Simulation summary

We ran transition-state theory on r2SCAN+rVV10 on Mo(CO)6 adsorbed on (0001)-oriented 4H-SiC whose topmost Si atoms each carry one chemisorbed H (0.98 nm² cell, gas at 10 Pa) (remark: not checked against measurements; on the hexagonally stacked one of this polytype's two terraces) and found that its log10 of the equilibrium fractional coverage of the molecular (non-dissociated) precursor state at 250 °C, ignoring its reactions is -10.5.

We ran transition-state theory on optB88-vdW//r2SCAN+rVV10 on tricarbonyl(trimethylenemethane)ruthenium adsorbed on a full inhibitor layer of bis(dimethylamino)dimethylsilane (bound by SiMe2(NMe2)2 + H* → SiC4H12N* + C2H7N; 2.0 per nm²) on amorphous TiO2 with 4.1 OH per nm² (1.46 nm² cell, gas at 10 Pa) (remark: not checked against measurements; one patch of a glass that a learned potential made; with estimated vibrations) and found that its log10 of the equilibrium fractional coverage of the molecular (non-dissociated) precursor state at 250 °C, ignoring its reactions is -6.9.

We ran transition-state theory on r2SCAN+rVV10 on tetrakis(dimethylamido)molybdenum adsorbed on wz-CoO(0001) with 5.7 bridging OH nm⁻², as a model of the native oxide on cobalt (1.40 nm² cell, gas at 10 Pa) (remark: not checked against measurements; an electron probably moves on adsorption; includes a rearrangement of the surface) and found that its log10 of the equilibrium fractional coverage of the molecular (non-dissociated) precursor state at 250 °C, ignoring its reactions is 0.0.

When isopropanol adsorbed on a-HfO2 with a surface OH coverage of 6.7 per nm² (1.19 nm² cell, gas at 10 Pa) is calculated with transition-state theory on rev-vdW-DF2//r2SCAN+rVV10 (remark: not checked against measurements; one patch of a glass that a learned potential made), the log10 of the equilibrium fractional coverage of the molecular (non-dissociated) precursor state at 250 °C, ignoring its reactions is -3.7.

We ran transition-state theory on r2SCAN+rVV10 on tricarbonyl(2,3-dimethylbutadiene)ruthenium adsorbed on a full inhibitor layer of butanethiol (bound by BuSH → C4H9S* + ½ H2; 5.6 per nm²), less one molecule per cell, on clean TiN(100) surface (1.78 nm² cell, gas at 10 Pa) (remark: not checked against measurements; its electronic state is in doubt; the reference layer relaxed to a lower form; with estimated vibrations) and found that its log10 of the equilibrium fractional coverage of the molecular (non-dissociated) precursor state at 250 °C, ignoring its reactions is -10.7.

When (cyclopentadienyl)tris(dimethylamido)hafnium adsorbed on a full inhibitor layer of benzotriazole (bound by benzotriazole + NH2* → C6H4N3* + NH3; 3.4 per nm²), less one molecule per cell, on amorphous Si3N4 surface with 4.3 NH2 nm⁻² and 4.3 NH nm⁻² (1.16 nm² cell, gas at 10 Pa) is calculated with transition-state theory on ωB97M-V//r2SCAN+rVV10 (remark: not checked against measurements; one patch of a glass that a learned potential made; the slab has a lower form; with estimated vibrations), the log10 of the equilibrium fractional coverage of the molecular (non-dissociated) precursor state at 250 °C, ignoring its reactions is -4.5.

We ran transition-state theory on rev-vdW-DF2//r2SCAN+rVV10 on (benzene)(1,3-cyclohexadiene)ruthenium adsorbed on a full inhibitor layer of bis(dimethylamino)dimethylsilane (bound by SiMe2(NMe2)2 + H* → SiC4H12N* + C2H7N; 0.7 per nm²) on methylated amorphous SiO2 with 2.8 Si-CH3/nm² and 1.4 OH/nm² (model of SiOCH) (1.45 nm² cell, gas at 10 Pa) (remark: not checked against measurements; one patch of a glass that a learned potential made; the slab may have a lower form; with estimated vibrations) and found that its log10 of the equilibrium fractional coverage of the molecular (non-dissociated) precursor state at 250 °C, ignoring its reactions is -9.0.

When TiCl4 adsorbed on a full inhibitor layer of aniline (bound by aniline → C6H6N* + ½ H2; 1.9 per nm²) on bare Ru(0001) (1.57 nm² cell, gas at 10 Pa) is calculated with transition-state theory on r2SCAN+rVV10 (remark: not checked against measurements; with estimated vibrations), the log10 of the equilibrium fractional coverage of the molecular (non-dissociated) precursor state at 250 °C, ignoring its reactions is 0.0.

When MoCl5 adsorbed on a full inhibitor layer of thiophene (bound by thiophene → C4H4S*; 2.6 per nm²), less one molecule per cell, on clean Mo(110) (1.54 nm² cell, gas at 10 Pa) is calculated with transition-state theory on r2SCAN+rVV10 (remark: not checked against measurements; with estimated vibrations), the log10 of the equilibrium fractional coverage of the molecular (non-dissociated) precursor state at 400 °C, ignoring its reactions is 0.0.

We ran transition-state theory on r2SCAN+rVV10 on bis(cyclopentadienyl)dihydridomolybdenum adsorbed on a full inhibitor layer of (dimethylamino)trimethylsilane (bound by SiMe3(NMe2) → SiC5H14N* + ½ H2; 2.0 per nm²), less one molecule per cell, on clean W(110) (1.48 nm² cell, gas at 10 Pa) (remark: not checked against measurements; with estimated vibrations) and found that its log10 of the equilibrium fractional coverage of the molecular (non-dissociated) precursor state at 250 °C, ignoring its reactions is 0.0.

When HfCl4 adsorbed on a full inhibitor layer of methanethiol (bound by MeSH → CH3S* + ½ H2; 6.1 per nm²) on clean Cu(111) (1.48 nm² cell, gas at 10 Pa) is calculated with transition-state theory on rev-vdW-DF2//r2SCAN+rVV10 (remark: not checked against measurements; the inhibitors move aside, over an unknown barrier; with estimated vibrations), the log10 of the equilibrium fractional coverage of the molecular (non-dissociated) precursor state at 250 °C, ignoring its reactions is -6.4.

We ran transition-state theory on r2SCAN+rVV10 on tetrakis(dimethylamido)hafnium adsorbed on a full inhibitor layer of butanethiol (bound by BuSH → C4H9S* + ½ H2; 6.1 per nm²) on clean Co(0001) (1.47 nm² cell, gas at 10 Pa) (remark: not checked against measurements; with estimated vibrations) and found that its log10 of the equilibrium fractional coverage of the molecular (non-dissociated) precursor state at 250 °C, ignoring its reactions is -11.1.

When methoxo(methyl)bis(methylcyclopentadienyl)hafnium adsorbed on hydroxylated monoclinic ZrO2(-111), with 4.5 bridging OH per nm² (1.33 nm² cell, gas at 10 Pa) is calculated with transition-state theory on ωB97M-V//r2SCAN+rVV10 (remark: not checked against measurements; includes a rearrangement of the surface), the log10 of the equilibrium fractional coverage of the molecular (non-dissociated) precursor state at 250 °C, ignoring its reactions is -1.0.

When MoO2Cl2 adsorbed on a full inhibitor layer of (dimethylamino)trimethylsilane (bound by SiMe3(NMe2) + H* → SiC3H9* + C2H7N; 3.9 per nm²) on a-Ta2O5 with a surface OH coverage of 4.7 per nm² (1.27 nm² cell, gas at 10 Pa) is calculated with transition-state theory on optB88-vdW//r2SCAN+rVV10 (remark: not checked against measurements; one patch of a glass that a learned potential made; the slab has a lower form; with estimated vibrations), the log10 of the equilibrium fractional coverage of the molecular (non-dissociated) precursor state at 400 °C, ignoring its reactions is -9.4.

When MoCl5 adsorbed on a full inhibitor layer of HCOOH (bound by HCOOH + OH* → CHO2* + H2O; 4.5 per nm²) on a-Al2O3 with a surface OH coverage of 7.2 per nm² (1.11 nm² cell, gas at 10 Pa) is calculated with transition-state theory on rev-vdW-DF2//r2SCAN+rVV10 (remark: not checked against measurements; one patch of a glass that a learned potential made; the slab has a lower form; with estimated vibrations), the log10 of the equilibrium fractional coverage of the molecular (non-dissociated) precursor state at 400 °C, ignoring its reactions is -5.8.

When SiH4 adsorbed on clean Si0.5Ge0.5(100)-p(2×2) with buckled dimers (1.22 nm² cell, gas at 10 Pa) is calculated with transition-state theory on optB88-vdW//r2SCAN+rVV10 (remark: not checked against measurements; one random arrangement of the alloy), the log10 of the equilibrium fractional coverage of the molecular (non-dissociated) precursor state at 250 °C, ignoring its reactions is -7.4.

When MoO2Cl2 adsorbed on a full inhibitor layer of bis(dimethylamino)dimethylsilane (bound by SiMe2(NMe2)2 → SiC6H17N2* + ½ H2; 1.2 per nm²) on bare Pt(111) (1.67 nm² cell, gas at 10 Pa) is calculated with transition-state theory on optB88-vdW//r2SCAN+rVV10 (remark: not checked against measurements; with estimated vibrations), the log10 of the equilibrium fractional coverage of the molecular (non-dissociated) precursor state at 400 °C, ignoring its reactions is -3.4.